DFT results

[HSE] low quartz (silicon dioxide), Al_Si–Li_i pair, -1 charge state, S = 1/2, symmetry close to C1 (remark: this charge is never the stable one): net spin on all the Al atoms = 0.00 electrons, net spin on all the Li atoms = 0.01 electrons, net spin on all the O atoms = 0.46 electrons, net spin on all the Si atoms = 0.52 electrons
[ωB97M-V/C-PCM//B3LYP-D4 with no outer waters] complexation reaction [B(H2PO4)(OH)2] + H3PO4 → [B(H2PO4)2(OH)(H2O)] in water, ligand, in any protonation state: phosphate (remark: not checked against measurements, and ωB97M-V/SMD's mean absolute error on binding constants is 9.3 log units): log10 of the equilibrium constant at 25 °C = -1.3
[transition-state theory on r2SCAN+rVV10] otherwise clean Si0.5Ge0.5(001)-2×1, strained to the lattice of Si (−2.0%), reaction SbH* → Sb* + H* (decomposition of an adsorbed fragment; the group's H moves to a surface Si atom that is two bonds from its site) bridging the two atoms of one dimer (Si and Si), 2.36 nm² cell (remark: this method missed its lab check on barriers; one random arrangement of the alloy): log10 of the rate constant of crossing the barrier in s⁻¹ (400 °C) = 10.5, log10 of the rate constant of crossing the barrier in s⁻¹ (600 °C) = 11.0, log10 of the rate constant of crossing the barrier in s⁻¹ (800 °C) = 11.3, log10 of the rate constant of crossing the barrier in s⁻¹ (1000 °C) = 11.5
[r²SCAN] non-crystalline In-Ga oxide of metal composition In:Ga = 1:2, Ga atom (bonded to 5 O; 3.76 Å from the defect) at an O vacancy (charge +2; the missing O was bonded to 3 Ga; nearest metals Ga at 1.9 Å, Ga at 2.2 Å, Ga at 2.6 Å, In at 2.8 Å and Ga at 3.1 Å) (remark: not checked against measurements; a learned potential made the glass; includes a lasting rearrangement of the glass; without the cell's charged background, about 0.2 eV higher per unit of positive charge; with the core hole its sign may differ): initial-state Ga 1s binding-energy shift (relative to its element's mean in the defect-free film) = 0.02 eV, initial-state Ga 1s binding-energy shift (relative to the same atom without the defect) = 0.22 eV
[harmonic transition-state theory on r2SCAN+rVV10//rev-vdW-DF2] reaction Si3H8* → SiH3SiH2* + SiH3* on Si-terminated Mo3Si(110) whose surface already holds 3.0 CO per nm², simulation cell of 1.35 nm² in the surface plane (remark: the same calculation in rev-vdW-DF2 missed its lab check on clean surfaces' barriers; it may split as it lands): log10 of the forward rate constant in s⁻¹ (200 °C) = 7.9, log10 of the forward rate constant in s⁻¹ (300 °C) = 8.8, log10 of the forward rate constant in s⁻¹ (400 °C) = 9.4
[PBEsol on r2SCAN+rVV10 geometries] a free-standing (100) film of 6 cation layers cut from polar orthorhombic (Pca21) HfO2, polar axis c, 1×2 cell, bare, doped with 1 Al for Hf and 1 F for O per 51 Å² cell, dopants in the second cation layer (remark: not checked against measurements; includes a lasting rearrangement of the host): solution energy (taking up corundum and HF and giving off monoclinic HfO2 and H2O) = -0.656 eV per Al, change on doping in the vacuum-level step (face near the dopants minus far face) = 0.35 eV
[rev-vdW-DF2] reaction Ir(MeCp)(cod)* → Ir(cyclo[C(CH2)CHCHCHCH])(cod)* + H* on Ir(211) precovered with 7.7 O per nm², 1.82 nm² cell, cod: 1,5-cyclooctadiene: C-H distance in the transition state (breaking bond) = 1.51 Å, magnitude of the transition state's imaginary frequency (rigid slab) = 901 cm-1, net Bader charge on the adsorbate in the transition state = 0.60 e, zero-point correction to the forward barrier = -0.11 eV
[RPBE] S interface diffusion at the Ru(0001) ∥ TiN(111) CSL interface (Ti termination), 16:13 supercell match, relative rotation 13.9°, with the strain (0.3% and 0.3%) applied to TiN (remark: the same calculation in r2SCAN missed its lab check; an idealized interface): energy of the substitutional S above the most stable state of S there = 0.00 eV, energy of the pair of substitutional S and a vacancy on Ru sites above the most stable state of S there = 0.76 eV, energy of the S interstitial or interstitialcy above the most stable state of S there = 1.01 eV
[r2SCAN+rVV10] Si(100)-(2×1) with H-Si-Si-H surface dimers, reaction Si-H* + NiCp2 → Si-Ni(C5H5)* + CpH (ligand exchange on a hydrogen-ended surface), 1.18 nm² slab cell (remark: not checked against measurements; a spin crossing wasn't calculated; includes a rearrangement after desorption; its electronic state is in doubt): overall barrier (largest rise from any state to a later one, desorption included) = 0.78 eV
[rev-vdW-DF2//r2SCAN+rVV10] hydroxylated anatase TiO2(001), with 4.7 terminal OH per nm², reaction O-TiBr3* + H2O → O-TiBr2(OH)* + HBr (co-reactant's ligand exchange; following O-H* + TiBr4 → O-TiBr3* + HBr; the grafted Ti is bonded to one O and one OH of the surface), 1.28 nm² cell (remark: r2SCAN+rVV10 missed its lab check on barriers; the barrier may be largely the molecule's release from another site; the saddle covers only part of the step; the saddle may be that of another motion): activation barrier (from the adsorbed state) = 0.46 eV, transition-state energy (relative to the separated reactants) = -0.17 eV, reverse barrier (from an intermediate) = 0.21 eV, overall barrier (largest rise from any state to a later one, desorption included) = 0.75 eV
[LAK on r2SCAN geometries] β polymorph of Ga2O3 (C2/m) with 6.3×10²⁰ titanium atoms per cm³ in place of 1.67% of its gallium atoms, neutral dopant in a periodic supercell, site coordinated by 6 O, undoped r2SCAN lattice parameters, without SOC (remark: the same calculation in HSE06 missed its lab check; dopant states pin the Fermi level, so the carrier count is an estimate): Fermi level above the valence band edge = 3.462 eV, rise of the absorption edge = 0.219 eV
[r²SCAN] non-crystalline In-Zn oxide of metal composition In:Zn = 1:5, H atom (of a hydroxyl; nearest O at 1.032 and 1.47 Å; its O has Zn at 1.97 Å (which has 4 O), Zn at 2.01 Å (4 O), Zn at 2.02 Å (4 O)) at interstitial H (charge +1; as a hydroxyl; nearest metals Zn at 2.3 Å, Zn at 2.3 Å, Zn at 2.6 Å, Zn at 2.6 Å and Zn at 2.7 Å) (remark: such values missed their lab check, which had only other elements; a learned potential made the glass): quadrupole coupling C_Q of ²H = 0.129 MHz, field-gradient asymmetry η = 0.11